Simulation summary

We ran DFT (r2SCAN) on a (1 2 1) slab of indium chromium oxide InCrO3 (Pnma, no. 62) and found that its adsorption energy of NH3 on a metal or metalloid ion is -1.65 eV.

We ran DFT (r2SCAN) on a (11-23) slab of indium vanadium oxide In3VO6 (R-3, no. 148) and found that its adsorption energy of NH3 on a metal or metalloid ion is -1.42 eV.

When a (0 0 1) slab of Ba3SrCa2W2O12 (P1, no. 1) is calculated with DFT (r2SCAN) (remark: with the NH3 split), the adsorption energy of NH3 on a metal or metalloid ion is -1.12 eV.

We ran DFT (r2SCAN) on the (110) surface of Gd3AlO6 (Cmc21) and found that its adsorption energy of NH3 on a metal or metalloid ion is -0.96 eV.

When the (110) surface of LBO (LiB3O5) (Pna21) is calculated with DFT (r2SCAN), the adsorption energy of NH3 on a metal or metalloid ion is -1.58 eV.

When a (0 1 0) slab of Na2BeSiO4 (Pca2_1, no. 29) (on: cation) is calculated with DFT (r2SCAN), the adsorption energy of NH3 on a metal or metalloid ion is -0.74 eV.

When the (11-1) surface of MgZn3O4 (Cm) is calculated with DFT (r2SCAN), the adsorption energy of NH3 on a metal or metalloid ion is -1.33 eV.

We ran r²SCAN+U with 0 eV on Ti on the (110) surface of FeTi2O5 (Cmcm) (on: cation, u: Ti 0) and found that its adsorption energy of NH3 on a metal or metalloid ion is -1.06 eV.

When a (1 0 -1) slab of MgTi2O5 (magnesium dititanate) (C2/c, no. 15) (on: cation) is calculated with r²SCAN+U (remark: with the NH3 split), the adsorption energy of NH3 on a metal or metalloid ion is -1.92 eV.